Computed values

compound	system	method	remark	Rice-Wang change in the work of separation per solute atom (negative if embrittling) (solute at its most stable site on either fracture surface) [eV]
Mg solute atom in the Σ9 (114)/[1-10] symmetric tilt GB of face-centred cubic Cu	A = 1.08 nm² per solute	RPBE	only its sign in r2SCAN was checked against measurements	-0.09